{"compound": "ZrNiP (zirconium nickel phosphide)", "space_group": "No. 187", "method": "r2SCAN meta-GGA", "product of resistivity and electron mean free path in the ab plane [10⁻¹⁶ Ω m²]": 12.06, "ρλ figure of merit for c-axis transport [10⁻¹⁶ Ω m²]": 10.43}
{"compound": "β-Ti3Au", "method": "PBEsol+SOC", "DOS near EF (about ±0.2 eV) [states/eV per atom]": 0.960}
{"compound": "La-Sc-Pt compound LaScPt2", "space_group": "No. 38", "method": "r2SCAN meta-GGA", "DOS near EF (about ±0.2 eV) [states/eV per atom]": 0.662, "Fermi velocity averaged over the Fermi surface [10⁵ m/s]": 4.024}
{"compound": "Mg2YAs2 (magnesium yttrium arsenide)", "space_group": "No. 164", "method": "DFT (PBEsol)", "remark": "without LO-TO splitting", "highest-frequency Γ mode without LO–TO splitting [cm⁻¹]": 285}
{"compound": "Li2AgAsS4", "space_group": "No. 121", "method": "PET-MAD-S 1.6 (machine-learned potential)", "B0 [GPa]": 39}
{"compound": "ordered Y2Si0.5Ge1.5O7", "space_group": "No. 6", "method": "DFT-LDA", "remark": "doubtful: it includes the strain energy of another functional's geometry", "mixing energy relative to Y2Si2O7 and Y2Ge2O7 in the P21/m structure [meV/atom]": 1.611}
{"compound": "Mg4CuGa", "space_group": "I422", "system": "-3% biaxial strain in the (100) plane", "method": "PET-MAD-S 1.6 (machine-learned potential)", "lowest ω_opt(Γ) (< 0 if imaginary) [cm⁻¹]": 117.3}
{"compound": "RaS2 (radium sulfide)", "space_group": "No. 15", "system": "under biaxial strain of -1.6% in the (001) plane", "method": "DFT (PBEsol)", "strain energy per atom [meV/atom]": 2.338, "mean biaxial stress (tension positive) [GPa]": -0.788}
{"compound": "AcGaF6 (actinium gallium fluoride)", "space_group": "No. 166", "system": "16 GPa", "method": "r2SCAN50", "calculated bandgap [eV]": 13.64}
{"compound": "BeHg4Se5", "space_group": "I-4", "system": "+2% biaxial strain in the (001) plane", "method": "r2SCAN meta-GGA", "V/N [A^3/atom]": 26.7}
{"compound": "Sc4Se3S", "space_group": "Pm-3m", "method": "DFT (PBEsol)", "aggregate compressional wave velocity VP [km/s]": 5.654, "transverse sound velocity vt of the polycrystalline aggregate [km/s]": 3.070, "elastic Debye temperature θD [K]": 382.0}
{"compound": "RuOF", "space_group": "No. 156", "method": "DFT-LDA", "DOS near EF (about ±0.2 eV) [states/eV per atom]": 0.954, "Fermi velocity averaged over the Fermi surface [10⁵ m/s]": 1.287, "near-EF spin polarization [%]": 2.59, "maximum site-projected spin moment [Bohr magnetons]": 0.261}